First-principles data

formula	space group	case	theory	remark	result
Pb6SSe4Te	P1	neutral Te-on-Se antisite (site 4 of 4), 36-atom cell	r²SCAN	-	calculated largest gap near E_F 0.713 eV; calculated E_gap (HOMO-LUMO) 0.713 eV
Si2SSe3	C2/m	-	r²SCAN	doubtful: it includes the strain energy of another functional's geometry	formation enthalpy -0.57 eV/atom
MnCu2In	Fm-3m	(110) surface, 6.5 Å film	HSE	-	work function φ 4.42 eV
Mg₅Y	No. 123	(101) surface plane, 10.0 Å film	HSE	-	calculated VBM–CBM gap 0.00 eV
In₆AlGaPtO₈	No. 216	-	HSE	-	G_Hill 62.79 GPa; E_VRH 164.8 GPa; mixing enthalpy with respect to Fm3̄m In₆Ga₂PtO₈ and Fm3̄m In₆Al₂PtO₈ -0.212 meV/atom; ν (Hill average) 0.312; longitudinal sound velocity v_l (polycrystalline) 5.572 km/s; shear sound speed (polycrystalline) 2.911 km/s
Cu₂ZnSiS₂Se₂	No. 5	As_S defect, 1 in 8	LDA	-	calculated largest gap near E_F 0.372 eV; calculated E_gap (HOMO-LUMO) 0.000 eV
CsAcSSe	No. 160	-	MACE-MPA-0 (machine-learned potential)	-	average volume per atom 37.6 Å³/atom
HfPt4S4Se6	C2/m	sheet, 1 layer	rVV10	-	formation enthalpy -0.51 eV/atom
europium dicarbide	No. 139	(100) surface plane, 3.8 Å film	r²SCAN	-	net magnetic moment μ 2.33 μB per atom
Mn₂Fe₃Ge₃	No. 166	-	LDA	-	density of states within about 0.4 eV of the Fermi energy 0.818 states/eV per atom; spin polarization P close to the Fermi level 25.68 %; maximum spin magnetic moment on a single atom 2.463 μ_B
LiSrP	No. 187	(112̄0) surface plane, 10.6 Å film	LDA	doubtful: it includes the strain energy of another functional's geometry	surface energy per unit area 0.96 J/m2
PtCu₃	No. 166	-	MEAM (force field)	-	average volume per atom 12.9 Å³/atom
Sb6STe8	-	neutral Sb vacancy (site 3 of 3) in a sheet, 30-atom cell, from the pure elements	GGA-PBEsol	-	ΔE_f 1.96 eV
ScSiSe₃	No. 148	nanosheet, 1 layer	HSE06+D3(BJ)	-	calculated lowest direct bandgap 2.239 eV; hole conductivity effective mass (directional harmonic mean) 0.299 m₀
GaB2P2Sb	P3m1	(11-20) surface, 7.2 Å film	HSEsol	-	EA 4.43 eV
Ba₂SrPb₂Nb₄O₁₅	No. 156	-	mBEEF	doubtful: it includes the strain energy of another functional's geometry	mixing enthalpy with respect to P3m1 Ba₃Pb₂Nb₄O₁₅ and P3m1 Sr₃Pb₂Nb₄O₁₅ -2.013 meV/atom
PdZnIn₄	No. 123	(101) surface plane, 3.7 Å film	GGA-PBEsol	doubtful	density of states within about 0.2 eV of the Fermi energy 0.439 states/eV per atom
Ir₃Rh	No. 123	Cu_Ir defect (next to 12 Ir), 1 in 24	GGA-PBEsol	-	substitution energy 0.51 eV
Y₄AgZn	No. 123	(110) surface plane, 12.5 Å film	HISS	-	density of states within about 0.2 eV of the Fermi energy 0.891 states/eV per atom
CdZnSiO₄	No. 8	neutral V_O defect (site 2 of 6), 28-atom cell, from the pure elements	GGA-PBEsol	doubtful: a reported test of magnetic order or of stability may not show what is said of it	ΔE_f 4.62 eV
TiRuO4	P21/c	-	PBEsol+DMFT	-	calculated VBM–CBM gap 0.00 eV
Cr2Se3	P-31c	Zn substituting for Cr (site 2 of 3), 1 in 16	r²SCAN	doubtful: the average over energy may be far from the value at the Fermi level itself, and can even change the other way	spin polarization P close to the Fermi level 77.06 %
ordered CdSe₀.₅Te₀.₅	No. 26	As_Se defect, 1 in 8	PET-OMat-S+D3(BJ) (machine-learned potential)	-	substitution energy 1.53 eV
Pt₄Cu₂Al₉	No. 156	In_Al defect (site 6 of 9), 1 in 27	HSE	-	density of states within about 0.4 eV of the Fermi energy 0.162 states/eV per atom
Cs₂Ga₂AsPO	No. 8	-	r²SCANh	doubtful: it includes the strain energy of another functional's geometry	mixing enthalpy with respect to C2/m Cs₂Ga₂As₂O and C2/m Cs₂Ga₂P₂O 3.254 meV/atom
Ge2Si2C	Imm2	-	LDA	-	density of states within about 0.2 eV of the Fermi energy 0.104 states/eV per atom
Rb2PdH4	P42/mnm	-	mBEEF	-	conduction-band effective mass 1.01 m₀
PtNiAl₂	No. 225	-	EAM (force field)	-	elastic constant C11 82.62 GPa; elastic constant C12 126.1 GPa; elastic constant C44 45.32 GPa
Zr₄GaC₂P	No. 187	Sn_Ga defect, 1 in 4	revTPSS	doubtful: it includes the strain energy of another functional's geometry	substitution energy -0.69 eV
Hf₂NbGa	-	(110) thin film, about 7 Å thick, with In for the outermost Ga	LDA	-	density of states within about 0.2 eV of the Fermi energy 0.994 states/eV per atom
YPt₂Cu	No. 123	neutral V_Pt defect, 32-atom cell	r²SCAN+SOC	doubtful	density of states within about 0.4 eV of the Fermi energy 0.213 states/eV per atom
Au₃In₄Sn₂	No. 164	neutral Snᵢ defect, 36-atom cell, from the pure elements	SOGGA	doubtful: it includes the strain energy of another functional's geometry	ΔE_f 1.15 eV